First-principles data

Q: What does r2SCAN+rVV10 give for the Mössbauer signal from 121Sb nuclei in C4H20I8N2O4Sb2 (space group P2_1/c)?
A: The Sb Mössbauer shift δ (w.r.t. InSb) is -8.10 mm/s, the nuclear quadrupole coupling constant of antimony is 2.32 mm/s, the electric field gradient (EFG) V_zz at antimony nuclei is -5.30 ×10²¹ V/m² and the asymmetry parameter η of the Sb EFG tensor is 0.41.

Q: What does r²SCAN give for Sc8As3PS3 (space group R-3m)?
A: The reflection dip wavelength λ_dip is 670 nm and the R at the reflectance dip is 25 %.

Task: estimate the r²SCAN result for PdVS2 (space group R-3m).
Answer: net spin moment 0.00 μB/atom

Q: What does r²SCAN give for Y(CN2)F (space group Cmcm)?
A: The b-axis hole effective mass is 0.66 m0, the hole effective mass along c is 0.73 m0 and the a-axis hole mass m_h,a is 3.7 m0.

Q: What does r²SCAN give for Mg6Rh2Au (space group P-3m1)?
A: The electric field gradient (EFG) V_zz at rhodium nuclei is -1.42 ×10²¹ V/m² and the asymmetry parameter η of the Rh EFG tensor is 0.00.

Q: What does r²SCAN give for CoNi2Pt8 (space group C2/m)?
A: The net spin moment is 0.61 μB/atom.

Q: What does r²SCAN give for ScZrAs (space group P4/nmm)?
A: The plasma frequency ω_p is 3.58 eV, the root mean square (RMS) electron velocity on the Fermi surface is 3.31 ×10⁵ m/s, the ρ_0λ product is 13.6 ×10⁻¹⁶ Ω m², the plasma frequency along the direction where it is lowest is 2.13 eV, the highest plasma frequency ω_p in any direction is 4.12 eV and the resistivity–mean free path product along the best axis is 10.5 ×10⁻¹⁶ Ω m².

Task: estimate the r²SCAN result for AgSb3S6 (space group P2_1/m).
Answer: E_form -0.17 eV/atom